DFT-r2SCAN gives ZrWN2 (space group P-3m1) a density of states within about 0.2 eV of the Fermi level of 0.280 states/eV per atom. PBE+U gives NaCrVO4 (space group Pnma) an energy of formation of -2.38 eV per atom. DFT-r2SCAN gives HfWO5 (space group C2/m) (ordered Cm structure with 71% unlike-atom pairs) (remark: doubtful: it includes the strain energy of another functional's geometry) an energy of formation of -2.88 eV per atom. DFT-PBEsol predicts that SrZnF4 (space group Cmc21) has an elastic Debye temperature of 334.8 K. PBE+D3(BJ) gives SbNbSe2Te2 (space group P-6m2) a density of 7.177 g/cm³, a mean distance to the nearest neighbour of 2.836 Å, a lattice constant a of 3.486 Å, a lattice constant c of 13.80 Å and a mean distance from the Sb site to its 6 nearest neighbours of 3.068 Å. DFT-PBE predicts that SnGeSi4N8 (space group R3m) (remark: doubtful) has a hole mass (harmonic mean over directions) of 1.221 m_e. DFT-PBEsol gives Pb2HfTiO6 (space group I4mm) a volume of 13.2 Å³ per atom. revPBE+D3(BJ) predicts that MgCdZn2S4 (space group Pm) (remark: doubtful: it includes the strain energy of another functional's geometry) has an energy of formation of -0.98 eV per atom. PET-OMat-S (machine-learned potential) gives Co2Ni3Cu2 (space group Cm) (-0.8% strain applied along the [001] axis) an energy relative to the unstrained cell of 0.335 meV/atom and a uniaxial stress, positive in tension of -1.188 GPa. DFT-PBEsol predicts that SnSiO4 (space group P21/c) has an energy of formation of -2.21 eV per atom. SevenNet-0 (machine-learned potential) predicts that Fe2PtNi (space group Pmmm) ((001) plane strained biaxially by +1%) has a volume of 12.5 Å³ per atom. GW (G0W0 from PBE) gives In4AsP3 (space group P-43m) a calculated smallest direct gap of 0.576 eV. rigid-ion Morse (force field) gives MgZn3O4 (space group Pm) an energy relative to the Cm order with 42% unlike pairs of -0.291 meV/atom. DFT-PBE gives strontium diazenide (space group I4/mmm) a density of states within about 0.2 eV of the Fermi level of 0.525 states/eV per atom and a mean Fermi velocity of 5.017 10⁵ m/s. DFT-PBE predicts that hexagonal Ni2In has a lattice constant a of 4.322 Å, a lattice constant c of 5.262 Å, a density of 9.060 g/cm³ and a mean distance to the nearest neighbour of 2.540 Å. In the lab, it shows a = 4.19, c = 5.16 Å (B8_2). DFT-PBE gives hafnium silicate (space group P21) a calculated smallest direct gap of 4.737 eV.